Computed values

At the LDA level, a nanosheet of MgO (magnesium oxide) shows an average nearest-neighbour interatomic distance of 1.967 Å, a separation of the outermost nuclei along the surface normal of 0.000 Å, a cell length a of 2.781 Å and a ⟨dNN⟩ (Mg site, 4-fold coordination) of 1.967 Å.
According to PBEsol, In3Ga2AlP6 in Cm has a volume of 22.7 Å³ per atom.
According to PET-OMat-S (machine-learned potential), InGaSb2 in P3m1 (on the lattice of InAlSb2) has a compression modulus of 40 GPa.
At the r2SCAN level, GeTiO4 in F-43m (-3% biaxial strain in the (001) plane) shows a volume of 22.6 Å³ per atom.
According to MACE-MPA-0 (machine-learned potential), LiSbO2 in R-3m has a compression modulus of 80 GPa.
According to MACE-MPA-0+D3(BJ) (machine-learned potential), Al6P3As2Sb in Cm has a GH of 38.75 GPa, an E_Hill of 101.8 GPa, a Hill-averaged Poisson ratio of 0.314, an empirically estimated Vickers hardness of 5.851 GPa, a vL (polycrystal) of 6.583 km/s and an isotropic aggregate VS of 3.431 km/s.
At the r2SCAN level, Na2V2O3S3 in R3m (remark: doubtful) shows a density of electronic states g(E) within roughly 0.2 eV on either side of the Fermi level of 0.321 states/eV per atom.
According to BLYP, HfWO4 in Cmmm (-0.5% biaxial strain in the (001) plane) has a volume of 12.5 Å³ per atom.
According to PBE, LaScAl2O6 in P4/mmm (at 5 GPa) has a calculated smallest valence-to-conduction band gap at the same k-point of 2.514 eV.
According to PBE, a nanosheet of ordered Sn0.25Ge0.75Se (+1.6% biaxial strain in its plane) has a hole effective mass mh* harmonically averaged over directions of 0.286 mₑ, an energy difference ΔE with respect to the unstrained lattice of 3.062 meV atom⁻¹ and an avg. in-plane σ2D (tension > 0) of 0.716 N/m.
According to r2SCAN+rVV10, a nanosheet of Bi5SbTe9 (+1% biaxial strain in its plane) has a calculated smallest valence-to-conduction band gap at the same k-point of 1.300 eV.
According to WC, a nanosheet of MoReSe4 (on the lattice of MoReS4) has a density of electronic states g(E) within roughly 0.2 eV on either side of the Fermi level of 0.396 states/eV per atom.
At the HSE06@PBE level, ordered W0.5Mo0.5O3 in Pmm2 (-1% biaxial strain in the (010) plane) shows a calculated band-gap energy of 1.84 eV.
According to r2SCAN, Ag2CuIn in P3m1 (at 4 GPa) has a (V − V0)/V0 of -4.295 %.
According to r2SCAN, ordered In0.5Ga0.5AlO3 in R3 has a conduction-band effective mass of 0.33 mₑ.
According to MACE-MPA-0 (machine-learned potential), InGaN2 in P3m1 (-1% uniaxial strain along [11-20]) has a volume of 13.8 Å³ per atom.
According to rSCAN, ordered Hf0.5Zr0.5O2 in R-3m has a hole effective mass mh* harmonically averaged over directions of 0.717 mₑ.
At the PBEsol level, rock-salt magnesium selenide in Fm-3m shows a GH of 44.36 GPa, an E_Hill of 108.4 GPa, an elastic modulus C11 of 127.2 GPa, an elastic modulus C12 of 33.96 GPa and an elastic modulus C44 of 42.91 GPa.
According to PBEsol, Mg2CdBeS4 in Cm has a hole effective mass mh* harmonically averaged over directions of 0.624 mₑ, a GH of 21.86 GPa, an E_Hill of 58.92 GPa, a Hill-averaged Poisson ratio of 0.347 and a vL (polycrystal) of 5.597 km/s.
According to PET-OMat-S (machine-learned potential), YGa3N4 in Pmmm has a heat of formation of -0.37 eV per atom.
At the PBE level, In3P2As in P3m1 shows a volume of 27.8 Å³ per atom.
According to PBE, In2GaAuSb4 in R3m has a volume of 33.1 Å³ per atom.
At the r2SCAN level, Ti2TaCo3 in Cm (-2.4% uniaxial strain along [001]) shows a calculated band-gap energy of 0.00 eV.
At the PBEsol level, YInN2 in R-3m shows an ε(0) of 36.4.